Simulation summary

crystal; space group; functional; result
Ca3F6Na; No. 166; r2SCAN, from the optical spectrum; conduction-electron plasma energy 2.18 eV
BiCl6Cs2K; No. 148; r2SCAN+rVV10; "lowest optical phonon frequency 17 cm^-1; maximum vibrational wavenumber 271 cm^-1"